{"compound": "crystalline InGaZnO4 (R3m) at a substitutional Ti doping level of 3.1×10²¹/cm³ (In-site fraction 25%)", "system": "crystalline, Ga and Zn in distinct layers, ordered neutral dopants, lattice constants fixed at pristine r2SCAN values, SOC neglected", "method": "HSE06 on r2SCAN geometries", "remark": "not checked against measurements", "mean energy of the minority-spin Ti d level in the conduction band (above the valence band edge) [eV]": 6.21, "bottom of the minority-spin Ti d level in the conduction band (above the valence band edge) [eV]": 5.96, "top of the minority-spin Ti d level in the conduction band (above the valence band edge) [eV]": 6.41, "occupancy of the minority-spin Ti d resonance in the conduction band [%]": 0.0, "share on Ti of the minority-spin Ti d level in the conduction band [%]": 67}